Compound & Space group & Functional & Density of states within about 0.2 eV of the Fermi level [states/eV per atom] \\
\hline
Hf3PdCoAgAl3 & P-6 & DFT (PBEsol) & 0.441 \\